amorphous In-Ga-Zn oxide (In:Ga:Zn = 2:3:1), O atom (bonded to 2 Ga and 1 Zn; to 3 Ga without the defect; 2.80 Å from the defect) at an O vacancy (charge 0; the missing O was bonded to 1 In, 1 Ga and 1 Zn; nearest metals In at 1.8 Å, Ga at 2.0 Å, Zn at 2.2 Å, In at 3.3 Å and In at 3.5 Å) | r2SCAN (remark: such values missed their lab check; a learned potential made the glass; includes a lasting rearrangement of the glass) | C_Q(¹⁷O) 6.56 MHz | electric-field-gradient (EFG) asymmetry η 0.20
cubic diamond (C), N at a substitutional site adjacent to a vacancy, charge +1, C3v symmetry, atom: the defect's N, with 3 C as neighbours | r2SCAN | highest local vibrational mode (LVM) frequency with only this atom allowed to move 909 cm-1 | Einstein wavenumber along the intermediate principal axis (all other atoms fixed) 898 cm-1 | lowest principal Einstein frequency of the atom with the rest of the lattice held fixed 691 cm-1
gas-phase addition MoO2(acac)2 + BCl3 → MoO(BCl2O)(acac)2Cl, acac: acetylacetonate | r2SCAN-D4//ωB97X-D3(BJ) (remark: not checked against measurements) | enthalpy of reaction at 298 K -38.0 kJ/mol
a-Ga-Zn-O (cation ratio Ga:Zn = 1:5), O atom (neighbours Zn at 1.88 Å (which has 4 O), Zn at 1.90 Å (4 O), Ga at 1.98 Å (5 O)), defect-free quenched configuration #6, spectral broadening 1 eV, measured ZnO peak used as the energy calibration standard | r2SCAN with a full core hole (remark: not checked against measurements; a learned potential made the glass) | O K-edge XAS peak cross-section (1st of 4 peaks) 0.81 Mb | O K-edge XAS intensity at the top of peak 2 of 4 (as a cross section) 1.02 Mb | O K-edge XANES peak cross-section (peak 3 of 4) 0.38 Mb | O K-edge NEXAFS peak height (absolute cross section, 4th of 4 peaks) 0.39 Mb
a single Bi adatom at a B step (with a triangular microfacet) of Hf(0001) | transition-state theory on r2SCAN+rVV10 with PBEsol's prefactor (remark: this method missed its lab check on barriers; the slab's magnetism may be an artefact) | jump rate per path over the step edge to the lower terrace at 25 °C 4.5 s⁻¹ | jump rate per path over the step edge to the lower terrace at 100 °C 800 s⁻¹ | jump rate per path over the step edge to the lower terrace at 250 °C 300000 s⁻¹ | jump rate per path over the step edge to the lower terrace at 400 °C 8e+06 s⁻¹
cubic Sc2O3 in #206, interstitial Sn diffusion, path: the lowest for long-range travel, charge +4 | PBEsol (remark: a rival form or path lies close; not checked against measurements) | lowest principal value of the elastic dipole difference, saddle point minus orientation-averaged ground state (positive = expansive) 4.8 eV | middle eigenvalue of ΔP = P_saddle − ⟨P_ground state⟩, with ⟨ ⟩ the average over orientations (positive for lattice expansion) 10.7 eV | max. principal value of the migration dipole tensor, transition state minus orientational average of the ground state (> 0 for expansion) 15.0 eV
subsurface interstitial F under the Ru/Si-terminated CsCl-type RuSi(110) surface, most favorable subsurface site in the top 2.15 Å for the most weakly adsorbed atom at a coverage of 9.6 F atoms per nm² (7 per supercell), the rest left on the surface | rev-vdW-DF2 (remark: a host atom moved far off its site; metastable, as a structure with a displaced host atom lies over 1 eV lower) | Δz of F from the topmost clean-surface atoms (positive outward) -2.24 angstrom | F–Si nearest-neighbour distance 1.65 angstrom | r(F···F) to the closest other F in the layer 3.97 angstrom | net charge on fluorine (Bader partitioning) -0.92 e
Si(110) with a full monolayer of H in on-top sites, gain peak (mostly the Si-H stretch of SiH bonded to three Si; the higher in wavenumber of 2 such) in the infrared difference spectrum (after less before, reacting groups only, field normal to the surface, 20 cm-1 line width) of the step Si-H* + SiMe3(NMe2) → Si-SiMe3* + HNMe2, 1.3 nm² surface cell | r2SCAN+rVV10 (remark: not checked against measurements; the product may have lower forms) | per-cell gain in infrared absorption intensity, given as that of one equally tall line 2.4 km/mol
GaN(0001) with Cl at three quarters of a monolayer relative to the top Ga layer, top Ga atom (originally bonded to 3 N and 2 Cl) carrying 1 HCOO (the surface has 1 Cl fewer), 1.05 nm² supercell | r2SCAN+rVV10 (remark: the polar slab has an unscreened field) | Bader net atomic charge (NAC) of Ga 1.75 e | net Bader charge of all ligands -0.67 e | outward displacement of the Ga atom -0.17 angstrom | shortest surface bond of the Ga atom 1.92 angstrom | CN of Ga to the surface (remaining bonds, excluding ligands) 3
NH2/H-terminated AlN(10-10) (one NH2 on each surface Al, one H on each surface N), band of the torsion of NH2 bonded to Al (mixed with the wag of NH2 bonded to Al; rock of NH2 bonded to Al; one mode per cell) at the reacting site before the step N-H* + MoO2Cl2 → N-MoO2Cl* + HCl, 0.9 nm² surface cell | r2SCAN+rVV10 (remark: less sure, as it couples to atoms that were held) | relative contribution of the named vibration to the band 36 %
Ni on Si's site near the interface of pseudomorphic Si0.75Ge0.25 on Si(001), Si side of interface 1, 1.9 Å in, site bound to 4 Si | HSE06 (remark: one site in one model) | integrated spin density in charge state +2 0.00 μ_B | shortest bond length of the Ni atom, to Si, charge state +2 2.278 angstrom | intrinsic atomic orbital charge, Ni atom, q = +2 0.34 e
rutile (TiO2), F-for-O substitution adjacent to a F-for-O substitution, charge +1, spin 1/2, about C1 symmetry, nucleus: F with 3 Ti at 2.12 to 2.14 Å, part of the defect, 4.06 Å from the atom with the most spin | r2SCAN on HSE06 geometries (remark: this charge is never the stable one; in a test radical the isotropic part was over 25% off the all-electron value) | ¹⁹F isotropic hfc constant 0.01 MHz | anisotropic ¹⁹F hyperfine constant b (A∥ = a + 2b) 0.56 MHz
Re in #194, free-standing [10-10] nanowire (d = 0.56 nm), 8 atoms per period | r2SCAN | average bond length change upon relaxation from the ideal cut -5.6 % | max. NW cross-sectional width (nucleus to nucleus) 4.2 angstrom
interstitial Ir in amorphous ZrSiO4, total charge 0, sample mean over the set of cells | PBEsol on r2SCAN geometries (remark: not checked against measurements; a learned potential made the glass; a lower path may be missing) | Em for migration 10 Å away from the lowest-energy site 2.47 eV
ZnO, Mg-for-Zn substitution adjacent to a Si-for-Zn substitution, charge +2, Cs symmetry, local vibrational mode: the 8th highest of 9 found about its light atoms, in a phonon gap | r2SCAN (remark: further local modes may be missing) | angle between the c axis and the displacement of the defect Mg atom 35 °
Ce-substituted perovskite BaTiO3 (1 Ce on Ti sites per 8 formula units), fully relaxed, space group R3m | r2SCAN+rVV10 (remark: not checked against measurements) | largest O displacement magnitude u_max from ideal positions 0.18 angstrom
HfN in #225, interstitial He diffusion, at 1 bar He, assuming a dilute solution and no compound formation | PBEsol + harmonic transition-state theory on rescaled r2SCAN geometries and vibrations (remark: not checked against measurements) | log10 permeability in atoms/(m·s) at 100 °C -57.7 | log10 permeability in atoms/(m·s) at 400 °C -24.8 | log10 permeability in atoms/(m·s) at 800 °C -9.6
orthorhombic Sb2Se3, Bi-for-Se substitution, Wyckoff 4c, CN = 3 (Sb), d_avg = 2.87 Å | HSE06 (remark: spin-orbit coupling matters here, and is left out; a lower state may be missing; not checked against measurements) | trap level Et − Ev (−/+) 0.86 eV | trap depth Ec − Et (−/+) 0.58 eV
Si on Se's site in free-standing monolayer 1T-HfSe2 | rev-vdW-DF2 (remark: such values missed their lab check) | trap level Et − Ev (+/2+) 0.16 eV | trap depth Ec − Et (+/2+) 0.41 eV | charge-state transition energy E(+2/+1) on the absolute vacuum scale -5.54 eV | trap level Et − Ev (0/+) 0.23 eV | trap depth Ec − Et (0/+) 0.34 eV | charge-state transition energy E(+1/0) on the absolute vacuum scale -5.46 eV
a-Ga-Zn-O (cation ratio Ga:Zn = 1:2), nearest metal to an H on metal at an O vacancy holding one H (charge +1) | LAK on r2SCAN geometries (remark: such values missed their lab check; a learned potential made the glass; some sites include a lasting rearrangement of the glass) | site-averaged magnitude of the ⁶⁷Zn NMR quadrupolar coupling C_Q (5 such Zn sites) 17.8 MHz | minimum magnitude of the ⁶⁷Zn quadrupolar coupling constant C_Q over 5 sites where that atom is Zn 13.3 MHz | greatest magnitude of C_Q = e²qQ/h for ⁶⁷Zn among 5 sites where the species is Zn 20.5 MHz | variability (1 SD) in the magnitude of the ⁶⁷Zn QCC (C_Q) across 5 Zn-occupied sites 3.1 MHz | average absolute value of e²qQ/h (C_Q) for ⁷¹Ga at 16 such sites occupied by gallium 17.1 MHz | lowest gallium-71 quadrupolar coupling magnitude C_Q across 16 sites where the atom is gallium 8.5 MHz
O monovacancy near the interface of ZnO(11-20) capped with amorphous Al2O3, in ZnO, 2.3 Å from interface 1, bonded to 4 Zn atoms | HSE06 (remark: one site in one model; this method missed its lab check; includes rebonding) | mass-weighted displacement ΔQ between charge states +2 and 0 14.0 amu^½ Å
the transition state of the gas-phase protolysis Ni(CH2CHCH2)Cp + PH3 → Ni(PH2)Cp + CH3CHCH2, singlet path | ωB97X-D3(BJ) | length of the forming H–C bond 1.42 angstrom | Mayer bond order between the bond-forming H and C atoms 0.46
N/Cu(110) at a coverage of 1.4 atoms/nm², recoil ejection of N from the surface, nitrogen at the very top of the slab, attached through 5 N–Cu bonds, recoiling perpendicularly outward, 0 K, 0.72 nm² cell | PBEsol on r2SCAN geometries (remark: the same calculation in r2SCAN missed its lab check on differences between elements' cohesive energies) | rigid dissociation energy for loss of neutral N (no atoms relaxed) 5.31 eV
luzonite-type Ga3AlAs4, interstitial Mg, chemically ordered alloy | HSE06 (remark: the guest may have taken a host atom's site) | nearest-neighbor Mg-As distance (charge state 0) 2.44 angstrom